{"compound": "Co-Pb compound CoPb", "space_group": "#147", "method": "r²SCAN", "ρ [g/cc]": 10.10, "energy above the lowest-energy combination of other phases [meV per atom]": 132, "cohesion energy [eV atom⁻¹]": 3.64, "density of states at the Fermi energy [per eV per atom]": 0.65}
{"compound": "Ba4Mo2ReO12", "space_group": "R-3m", "method": "r2SCAN+U", "ρ [g/cc]": 7.05, "energy above the lowest-energy combination of other phases [meV per atom]": 31}
{"compound": "Ba₂AsO₄F", "space_group": "#14", "method": "r²SCAN", "ρ [g/cc]": 4.88, "energy above the lowest-energy combination of other phases [meV per atom]": 29, "cohesion energy [eV atom⁻¹]": 5.21}
{"compound": "GeTeS₄", "space_group": "#1", "method": "r2SCAN+rVV10", "ρ [g/cc]": 3.47, "energy above the lowest-energy combination of other phases [meV per atom]": 49, "cohesion energy [eV atom⁻¹]": 3.30, "density of states at the Fermi energy [per eV per atom]": 0.06}
{"compound": "Ti-Fe-Al compound TiFeAl", "space_group": "#164", "method": "r²SCAN", "ρ [g/cc]": 5.30, "energy above the lowest-energy combination of other phases [meV per atom]": 12, "cohesion energy [eV atom⁻¹]": 4.66, "density of states at the Fermi energy [per eV per atom]": 0.15}
{"compound": "Cu2MnHfS4", "space_group": "R-3m", "method": "r2SCAN+rVV10", "ρ [g/cc]": 5.69, "energy above the lowest-energy combination of other phases [meV per atom]": 122, "cohesion energy [eV atom⁻¹]": 4.76, "density of states at the Fermi energy [per eV per atom]": 0.26}
{"compound": "W₂MoO₇ (tungsten molybdenum oxide)", "space_group": "#4", "method": "r²SCAN", "ρ [g/cc]": 8.28, "energy above the lowest-energy combination of other phases [meV per atom]": 27, "cohesion energy [eV atom⁻¹]": 6.33, "density of states at the Fermi energy [per eV per atom]": 0.14}
{"compound": "PbMnZrO₅ (lead manganese zirconium oxide)", "space_group": "#55", "method": "r2SCAN+U+rVV10", "ρ [g/cc]": 6.85, "energy above the lowest-energy combination of other phases [meV per atom]": 101}
{"compound": "Ta-Fe-Ru compound TaFe₃Ru₄", "space_group": "#187", "method": "r²SCAN", "ρ [g/cc]": 11.49, "energy above the lowest-energy combination of other phases [meV per atom]": 214, "cohesion energy [eV atom⁻¹]": 5.83, "density of states at the Fermi energy [per eV per atom]": 0.74}
{"compound": "LaScSb (lanthanum scandium antimonide)", "space_group": "#139", "system": "non-spin-polarized", "method": "r2SCAN+rVV10", "ρ [g/cc]": 5.94, "cohesion energy [eV atom⁻¹]": 4.77, "density of states at the Fermi energy [per eV per atom]": 1.268}
{"compound": "PdFeSbO₅", "space_group": "#14", "method": "r2SCAN+U+rVV10", "ρ [g/cc]": 6.24}
{"compound": "La₃ZrS₅ (lanthanum zirconium sulfide)", "space_group": "#38", "system": "non-spin-polarized", "method": "r2SCAN+rVV10", "ρ [g/cc]": 5.21, "cohesion energy [eV atom⁻¹]": 6.12, "density of states at the Fermi energy [per eV per atom]": 0.334}